DFT results

## Hf2TaS2Se4 (space group P3m1), neutral S vacancy (next to 3 Ta), 36-atom cell, from the pure elements
HSE06+D3(BJ) results
remark: doubtful: it includes the strain energy of another functional's geometry
ΔEf: 2.70 eV

## Sr2Mg2SiGe (space group P4mm), neutral Mg-on-Ge antisite, 24-atom cell, from the pure elements
r²SCAN+SOC results
ΔEf: 2.89 eV

## Ba11Sr3 (space group C2/m), Ca substituting for Sr (12-fold site), 1 in 6
DFT-PBEsol results
DOS near EF (about ±0.4 eV): 1.719 states/eV per atom

## Nb-Mo-Co compound NbMoCo4 (space group P-6m2), neutral Nb vacancy, 36-atom cell
DFT-r2SCAN results
DOS near EF (about ±0.4 eV): 1.027 states/eV per atom
degree of spin polarisation around EF: -31.56 %
total spin magnetic moment of the cell: 41.57 μ_B
maximum atom-resolved spin moment: 1.807 μ_B

## ScAlCl6 (space group R3), sheet, 2 layers
DFT (LDA) results
cleavage energy Ecl: 0.16 J/m2

## Cd8S3Se5 (space group P3m1), neutral Cd vacancy (site 5 of 8), 48-atom cell
DFT-PBEsol results
remark: doubtful: the moment doesn't fit the electron count, so bands are partly filled on this k-mesh
total spin magnetic moment of the cell: 0.691 μ_B
maximum atom-resolved spin moment: 0.093 μ_B

## In2BiSe4 (space group Imma)
DFT-PBEsol results
DOS near EF (about ±0.4 eV): 0.258 states/eV per atom

## silver gold telluride AgAuTe (space group C2/m), (001) face, 5.6 Å film
DFT-PBEsol results
work function Φ: 5.11 eV